| compound | system | method | remark | Zn 2p binding energy relative to the average for zinc in the defect-free film [eV] |
|---|---|---|---|---|
| Ga-Zn-O in the amorphous phase (Ga:Zn at. ratio 1:1) | Zn atom (with a share of the trapped electrons; neighbours O at 1.95, 1.96 and 2.50 Å; nearest metal Ga at 2.34 Å; 2.27 Å from the defect) at interstitial H (charge -1; as a hydroxyl; nearest metals Zn at 2.2 Å, Zn at 2.3 Å, Zn at 2.4 Å, Zn at 2.5 Å and Zn at 2.8 Å) | LAK ΔSCF on r²SCAN geometries | not checked against measurements; a learned potential made the glass; metals trap two of the electrons; includes a lasting rearrangement of the glass; without the cell's charged background, about 0.2 eV higher per unit of positive charge | 0.26 |
| amorphous phase of In-Ga-Zn-O with 1:3:6 cation stoichiometry | Zn atom (neighbours O at 1.89, 2.00 and 2.02 Å; H at 1.65 Å; nearest metal Zn at 2.90 Å; 1.65 Å from the defect) at an O vacancy holding one H (charge +1; as H on metal; the missing O was bonded to 1 In, 1 Ga and 2 Zn; nearest metals Zn at 1.9 Å, Zn at 2.0 Å, Ga at 2.4 Å, In at 2.4 Å and Zn at 2.9 Å) | HSE06 ΔSCF on r²SCAN geometries | not checked against measurements; a learned potential made the glass; without the cell's charged background, about 0.2 eV higher per unit of positive charge | 0.54 |